Calculated properties

Compound & Symmetry & lab value & Functional & Result \\
\hline
cubic BiK$_{2}$Rb & Fm$\bar{3}$m & - & r²SCAN+rVV10 & D$_{calc}$ 3.89 g/cm³; formation energy with respect to competing phases -19 meV atom⁻¹; cohesive energy 1.83 eV/atom \\
SiF4 & I-43m & density = 2.12 g/cm³ (cubic) & r²SCAN+rVV10 & D$_{calc}$ 2.40 g/cm³; formation energy with respect to competing phases -3327 meV atom⁻¹; cohesive energy 5.07 eV/atom \\
cubic MoNaO$_{3}$ & Pm$\bar{3}$m & - & r2SCAN meta-GGA & D$_{calc}$ 4.80 g/cm³; formation energy with respect to competing phases 12 meV atom⁻¹; cohesive energy 5.23 eV/atom; electronic density of states at the Fermi level N(E$_{F}$) 0.21 per eV per atom \\
orthorhombic perovskite NbRbO$_{3}$ & - & - & r2SCAN meta-GGA & D$_{calc}$ 5.45 g/cm³; formation energy with respect to competing phases 28 meV atom⁻¹; cohesive energy 5.84 eV/atom \\
cubic BiPb$_{3}$ & Pm$\bar{3}$m & - & r2SCAN meta-GGA & D$_{calc}$ 10.95 g/cm³; formation energy with respect to competing phases 30 meV atom⁻¹; cohesive energy 2.65 eV/atom; electronic density of states at the Fermi level N(E$_{F}$) 0.52 per eV per atom \\